Calculations on an atomically thin sheet of TiSe2 (-1% biaxial strain in its plane) with DFT (PBE) yield a lowest ω_opt(Γ) (< 0 if imaginary) of 121.9 1/cm.